compound & symmetry & theory & remark & highest phonon wavenumber at q = 0 (without LO–TO splitting) [cm-1] & lab value \\
\hline
strontium difluoride (SrF$_2$) & Pnma & PBEsol & without LO-TO splitting & 368 & SrF2 (fluorite, Fm-3m): highest zone-centre phonon = 383 cm⁻¹ (300 K) \\